Compound; Space group; System; Method; Remark; Result
HfZrAu2; Pmmm; -; r2SCAN; -; "density of states within about 0.2 eV of the Fermi level 0.979 states/eV per atom; mean Fermi velocity 4.913 10⁵ m/s; Drude plasma energy (mean over directions) 6.529 eV; resistivity times mean free path, ρλ (mean over directions) 7.092 10⁻¹⁶ Ω m²"
TiRu2RhAl2; Cmmm; uniaxial strain ∥ [010]: +2.4%; r2SCAN; -; "density of states within about 0.2 eV of the Fermi level 0.349 states/eV per atom; energy relative to the unstrained cell 7.150 meV/atom; uniaxial stress, positive in tension 6.932 GPa"
Sc3As2S; Immm; at 5 gigapascals; PBEsol; -; density of states within about 0.2 eV of the Fermi level 0.279 states/eV per atom
HfNiBi; F-43m; -; LDA; -; "density of states within about 0.2 eV of the Fermi level 0.614 states/eV per atom; mean Fermi velocity 4.685 10⁵ m/s"
HfScZnGa; F-43m; -; PBEsol; -; "density of states within about 0.2 eV of the Fermi level 0.440 states/eV per atom; mean Fermi velocity 3.188 10⁵ m/s; shear modulus (Hill average) 40.45 GPa; Young's modulus (Hill average) 107.5 GPa; Poisson's ratio (Hill average) 0.330"
TiIr; Cmmm; +0.75% equibiaxial strain in (001); PBEsol; -; "density of states within about 0.2 eV of the Fermi level 0.777 states/eV per atom; mean Fermi velocity 3.674 10⁵ m/s; energy relative to the unstrained cell 2.285 meV/atom; mean in-plane stress, positive in tension 3.364 GPa"
V3Cu2; I4/mmm; -; r2SCAN; -; "density of states within about 0.2 eV of the Fermi level 0.700 states/eV per atom; Drude plasma energy (mean over directions) 3.921 eV; Drude plasma energy (in the basal plane) 4.341 eV; Drude plasma energy (along c) 2.903 eV; resistivity times mean free path, ρλ (mean over directions) 10.43 10⁻¹⁶ Ω m²; resistivity times mean free path, ρλ (in the basal plane) 8.581 10⁻¹⁶ Ω m²"
HfCu3; Pm-3m; -; rSCAN; -; "density of states within about 0.2 eV of the Fermi level 0.930 states/eV per atom; mean Fermi velocity 3.736 10⁵ m/s"
Co7Ag; Fm-3m; -; LDA; -; "density of states within about 0.2 eV of the Fermi level 1.227 states/eV per atom; spin polarisation near the Fermi level -69.87 %; largest spin moment on one atom 1.560 μB"
SrAlN; P4/nmm; -; PBEsol; -; "density of states within about 0.2 eV of the Fermi level 0.193 states/eV per atom; shear modulus (Hill average) 41.87 GPa; Young's modulus (Hill average) 105.2 GPa; elastic constant C11 110.5 GPa; elastic constant C12 49.25 GPa; elastic constant C13 37.79 GPa"
SrCu2O3; Cmmm; -; PBEsol; -; density of states within about 0.2 eV of the Fermi level 0.307 states/eV per atom
V4PdSi5; P4/mmm; -; r2SCAN; -; density of states within about 0.2 eV of the Fermi level 0.847 states/eV per atom
Zr2N; I4_1/amd; +4.5% equibiaxial strain in (001); HSE06; -; "density of states within about 0.2 eV of the Fermi level 0.421 states/eV per atom; energy relative to the unstrained cell 68.61 meV/atom; mean in-plane stress, positive in tension 13.34 GPa"
Ta2Ti3Mn; R-3m; -; HSEsol; -; density of states within about 0.2 eV of the Fermi level 0.610 states/eV per atom
AlAgZn; P-6m2; at the lattice parameters of MgAgZn; HSE06; -; "density of states within about 0.2 eV of the Fermi level 0.289 states/eV per atom; mean Fermi velocity 10.39 10⁵ m/s"
HgInPTe; R3m; +1.5% equibiaxial strain in (10-10); LDA; -; "density of states within about 0.2 eV of the Fermi level 0.042 states/eV per atom; energy relative to the unstrained cell 3.751 meV/atom; mean in-plane stress, positive in tension 1.379 GPa"
BaAgAu2Zn; I-4m2; -; HSE06; -; density of states within about 0.2 eV of the Fermi level 0.385 states/eV per atom
Ba2NiCd; R3m; -; r²SCAN+rVV10; -; "density of states within about 0.2 eV of the Fermi level 0.830 states/eV per atom; mean Fermi velocity 3.016 10⁵ m/s"
Mg2Pd2Al; Immm; +1.5% [001] uniaxial strain, lateral dimensions fixed; PBEsol; -; "density of states within about 0.2 eV of the Fermi level 0.380 states/eV per atom; energy relative to the unstrained cell 1.230 meV/atom; uniaxial stress, positive in tension 1.562 GPa"
IrCu4Al5; P4/m; -; PBEsol; -; "density of states within about 0.2 eV of the Fermi level 0.245 states/eV per atom; shear modulus (Hill average) 61.72 GPa; Young's modulus (Hill average) 163.2 GPa; elastic constant C11 243.4 GPa; elastic constant C12 89.00 GPa; elastic constant C13 125.2 GPa"
VTiCN; I4_1md; -; r2SCAN; -; density of states within about 0.2 eV of the Fermi level 0.483 states/eV per atom
ScNbCo4; F-43m; +2% biaxial strain in the (110) plane; PBEsol; -; "density of states within about 0.2 eV of the Fermi level 1.324 states/eV per atom; energy relative to the unstrained cell 11.92 meV/atom; mean in-plane stress, positive in tension 7.302 GPa"
Ag5Cu; Pmmm; -; r²SCAN+D4+SOC; -; density of states within about 0.2 eV of the Fermi level 0.256 states/eV per atom
Sc2RuPt; P4/mmm; +1% equibiaxial strain in (100); LDA; doubtful; "density of states within about 0.2 eV of the Fermi level 0.249 states/eV per atom; mean Fermi velocity 5.091 10⁵ m/s"
SnGe5Si2; Cmm2; ε_biax = +4.5% in the (001) plane, all other strains zero; GFN1-xTB (tight binding); -; "density of states within about 0.2 eV of the Fermi level 0.053 states/eV per atom; energy relative to the unstrained cell 43.42 meV/atom; mean in-plane stress, positive in tension 5.535 GPa"
Cu3PtGa4; P4/mmm; -; PBEsol; doubtful; density of states within about 0.2 eV of the Fermi level 0.334 states/eV per atom
Hf3BC3; P4/mmm; -; BLYP; -; density of states within about 0.2 eV of the Fermi level 0.189 states/eV per atom
LaRhNiGa2; I-4m2; on the lattice of SrRhNiGa2; TM; -; density of states within about 0.2 eV of the Fermi level 0.634 states/eV per atom
Sc2CH2; P-3m1; +1% equibiaxial strain in (0001); PBEsol; -; "density of states within about 0.2 eV of the Fermi level 0.148 states/eV per atom; energy relative to the unstrained cell 1.888 meV/atom; mean in-plane stress, positive in tension 2.814 GPa"
Au4AgSn3; Pmm2; +2% uniaxial strain along [001]; r2SCAN; -; "density of states within about 0.2 eV of the Fermi level 0.369 states/eV per atom; energy relative to the unstrained cell 0.596 meV/atom; uniaxial stress, positive in tension 0.361 GPa"
Ni5In; P-62m; at the lattice parameters of Cu5In; r2SCAN; -; "density of states within about 0.2 eV of the Fermi level 1.250 states/eV per atom; spin polarisation near the Fermi level -64.73 %; largest spin moment on one atom 0.714 μB"
Pt3Ag2Cu; P-3m1; +2% [11-20] uniaxial strain, lateral dimensions fixed; HSE06; -; "density of states within about 0.2 eV of the Fermi level 0.319 states/eV per atom; energy relative to the unstrained cell 5.560 meV/atom; uniaxial stress, positive in tension 5.816 GPa"